Calculated properties

SCAN+rVV10 predicts that tetragonal AgHg2InSe4 in I-42m, tetragonal (-3% biaxial (001) strain at constant perpendicular cell length) has an energy relative to the unstrained cell of 20.01 meV/atom and a mean in-plane stress, positive in tension of -3.928 GPa.
DFT (PBEsol) predicts that cubic ZnTiF6 in Fm-3m, cubic ((001) in-plane biaxial strain of -1.5%) has an energy relative to the unstrained cell of 4.775 meV/atom and a mean in-plane stress, positive in tension of -3.661 GPa.
r2SCAN meta-GGA gives cubic TiAuGa in F-43m, cubic ((001) in-plane biaxial strain of -2.4%) an energy relative to the unstrained cell of 9.630 meV/atom and a mean in-plane stress, positive in tension of -3.396 GPa.
DFT (PBEsol) predicts that orthorhombic SrLaAuSTe2 in Cmcm, orthorhombic ((001) in-plane biaxial strain of +0.8%) has an energy relative to the unstrained cell of 1.056 meV/atom and a mean in-plane stress, positive in tension of 0.747 GPa.
PET-OMAD-S (machine-learned potential) predicts that BaMgAsBr in P4/nmm (+2% biaxial strain in the (110) plane) has an energy relative to the unstrained cell of 4.371 meV/atom and a mean in-plane stress, positive in tension of 1.183 GPa.
MACE-MPA-0 (machine-learned potential) gives half-Heusler TiPtGe ((110) in-plane biaxial strain of +1.5%) an energy relative to the unstrained cell of 5.792 meV/atom and a mean in-plane stress, positive in tension of 3.357 GPa.
r2SCAN meta-GGA gives half-Heusler ScPdSb in F-43m (+1.5% biaxial strain in the (001) plane) an energy relative to the unstrained cell of 4.581 meV/atom and a mean in-plane stress, positive in tension of 2.305 GPa.
MACE-MPA-0 (machine-learned potential) gives tetragonal Co4Al3Ge in P4/mmm, tetragonal ((001) in-plane biaxial strain of -3%) an energy relative to the unstrained cell of 18.92 meV/atom and a mean in-plane stress, positive in tension of -8.349 GPa.
DFT-LDA predicts that monoclinic PbGe2Te3 in Cm, monoclinic (+2% biaxial (001) strain at constant perpendicular cell length) has an energy relative to the unstrained cell of 6.186 meV/atom and a mean in-plane stress, positive in tension of 1.748 GPa.
MACE-MPA-0 (machine-learned potential) predicts that Ta3Ru4Cu in Pmmm (+1.5% uniaxial strain along [001]) has an energy relative to the unstrained cell of 2.550 meV/atom and a uniaxial stress, positive in tension of 3.571 GPa.
OFR2 gives hexagonal YPdP in P63/mmc, hexagonal (+3% biaxial (0001) strain at constant perpendicular cell length) an energy relative to the unstrained cell of 31.68 meV/atom and a mean in-plane stress, positive in tension of 8.820 GPa.
r2SCAN meta-GGA predicts that orthorhombic AlBP2 in Pmn21, orthorhombic (uniaxial [100] strain of +0.75%) has an energy relative to the unstrained cell of 0.552 meV/atom and a uniaxial stress, positive in tension of 1.557 GPa.